{"formula": "substitutional Ni on one Si site 3.2 Å below the Si-terminated Mo3Si(110) surface", "xc": "rev-vdW-DF2", "remark": "this method missed its lab check on pure metals", "energy of substituting an atom from ferromagnetic solid nickel for silicon, with the removed atom going to solid silicon [eV]": 1.02}
{"formula": "SiC (silicon carbide)", "sg": "No. 186", "case": "quadruple Shockley fault with Zhdanov notation (4,4) on (0001), 4H polytype, Zhdanov numbers counted towards the Si face", "xc": "LDA on r2SCAN geometries", "remark": "not checked against measurements", "fault energy per unit area [mJ/m²]": 14.5}